RPBE ΔSCF on r2SCAN+rVV10 geometries run on gaseous trimethoxyborane (B(OMe)3), O atom (bonded to B and C; one of 3 alike), single molecule in vacuum finished: EB(O 1s) (E_vac = 0, calibrated to one experimental line) = 538.24 eV, XPS chemical shift of O 1s vs. O bonded to 2 H in H2O(g) = -1.66 eV
r2SCAN+rVV10 run on LaCl3 (10-10) surface, reaction La(hfac)* + 2 Cl* → La vacancy + LaCl2(hfac)(g) at a top La atom (originally bonded to 8 Cl), lateral cell area of 1.96 nm² (remark: not checked against measurements) finished: E_des of the etch product = 4.56 eV
r2SCAN meta-GGA run on amorphous InGaZnO4 cooled from the melt at 3 K/ps, In atom (bonded to 6 O; 3.51 Å from the defect) at an O vacancy (charge +2; the missing O was bonded to 1 In, 1 Ga and 2 Zn; nearest metals Zn at 2.2 Å, In at 2.5 Å, Ga at 2.7 Å, Zn at 3.0 Å and In at 3.5 Å) (remark: such values missed their lab check, which had only other elements; a learned potential made the glass; includes a lasting rearrangement of the glass) finished: ¹¹⁵In NQCC (C_Q) = 94 MHz, ηQ = 0.89
transition-state theory on HSE06-D3(BJ)//r2SCAN+rVV10 run on α-quartz SiO2(0001) with 9.7 geminal silanols per nm², etch step (*O)2SiF(OH) + HF(g) → (*O)SiF2(OH) + *OH (HF breaking the Si-O back bond), 1.44 nm² cell (remark: r2SCAN+rVV10 missed its lab check on barriers) finished: log10 of the reaction rate per free site (s⁻¹) from the gas at 1 Torr and 25 °C = -18.5, log10 of the reaction rate per free site (s⁻¹) from the gas at 1 Torr and 250 °C = -9.5, log10 of the reaction rate per free site (s⁻¹) from the gas at 1 Torr and 600 °C = -4.6, log10 of the unimolecular rate constant in s⁻¹ at 25 °C, adsorbed state to transition state = -16.4, log10 of the unimolecular rate constant in s⁻¹ at 250 °C, adsorbed state to transition state = -4.0, log10 of the unimolecular rate constant in s⁻¹ at 600 °C, adsorbed state to transition state = 2.6
r2SCAN meta-GGA run on wurtzite ZnO doped with 66.7% Mg on the cation sites, (0001) film, -3% biaxial strain, one Mg32Zn16O48 SQS (remark: not checked against measurements) finished: piezoelectrically stiffened longitudinal sound velocity along the c axis = 8.16 km s⁻¹
r2SCAN on HSE06 geometries run on α-Al2O3, iron in an interstitial position, charge +1, spin 3/2, about Ci symmetry, nucleus: Fe with 6 O at 2.06 to 2.08 Å and 2 Al at 2.19 Å, part of the defect and with the most spin (remark: transition-metal guests' couplings missed their lab check; the orbital term is left out, and may be large) finished: ⁵⁷Fe isotropic HFC constant = -19.7 MHz, ⁵⁷Fe dipolar hyperfine parameter A_dip (A∥ = A_iso + 2A_dip) = -5.13 MHz
LAK on r2SCAN geometries run on amorphous indium gallium zinc oxide with an atomic ratio of In:Ga:Zn = 1:3:2, Ga atom (bonded to 6 O at 1.99 to 2.20 Å), non-defective cell, melt-quench realization 5 (remark: such values missed their lab check; a learned potential made the glass) finished: quadrupole interaction constant C_Q of the ⁷¹Ga nucleus = 9.4 MHz
RPBE//rev-vdW-DF2 run on reaction Ru(acac)2(CO)* → Ru(acac)(CO)* + acac* on Ru/Si-terminated CsCl-type RuSi(110), acac: acetylacetonate (remark: this method puts whole depositions too far uphill) finished: reaction energy with each species adsorbed separately = -0.09 eV
DFT (PBEsol) run on Sb replacing Si at the coincidence heterointerface of the tetragonal polymorph of MoSi2, (110) face, and the Ti-terminated (111) face of TiN, solute coverage 1 atom per 0.71 nm², 4:9 coincidence cell, 0.1° rotation, TiN strained 0.9% and 0.6% (remark: the same calculation in r2SCAN missed its lab check; an idealized interface, with no sites tried inside the TiN; the conductor would break within itself first) finished: change in Griffith work of interfacial separation per solute atom (Rice-Wang, negative if embrittling), solute on the MoSi2 fracture surface = -1.73 eV
r2SCAN+rVV10 run on anatase-phase TiO2, coherently strained (001) film, biaxial ε∥ = 0%, I41/amd symmetry (remark: not checked against measurements) finished: strain energy with respect to the stress-free structure = 0.0 meV per formula unit, mean biaxial stress (negative if compressive) = 0.0 GPa
transition-state theory on optB88-vdW//r2SCAN+rVV10 run on TiN(100) (clean surface), tricarbonyl(trimethylenemethane)ruthenium adsorbed on a full inhibitor layer of hexafluoroacetylacetone (enol) (bound by Hhfac → C5HO2F6* + ½ H2; 2.8 per nm²), 1.78 nm² surface unit cell, gas-phase pressure of 10 Pa (remark: not checked against measurements; its electronic state is in doubt; with estimated vibrations) finished: log10(θ) at adsorption-desorption equilibrium for the intact molecule, 250 °C, reactions ignored = -9.1
r2SCAN+SOC + Boltzmann transport with a constant mean free path run on CaSn (Cmcm, No. 63), r2SCAN cell and atomic positions, with b > a > c (remark: not checked against measurements) finished: three-axis-averaged transverse orbital Δρ/ρ(0) at Bℓ = 100 T nm (ℓ the mean free path) = 0.97 %, three-axis-averaged transverse orbital Δρ/ρ(0) at Bℓ = 1000 T nm (ℓ the mean free path) = 30 %, orbital magnetoresistance with field parallel to current (average of three axes, B times mean free path = 100 T nm) = 0.13 %, orbital magnetoresistance with field parallel to current (average of three axes, B times mean free path = 1000 T nm) = 3.5 %